DFT results

| Crystal | Space group | Method | Result |
|---|---|---|---|
| GeTeBr | C2/m | r2SCAN+rVV10 | average QTAIM charge of Ge 0.56 e; average QTAIM charge of Te -0.05 e; average QTAIM charge of Br -0.51 e |
| SnInMg | I4mm | r2SCAN meta-GGA | average QTAIM charge of Mg 1.40 e; average QTAIM charge of In -0.57 e; average QTAIM charge of Sn -0.83 e |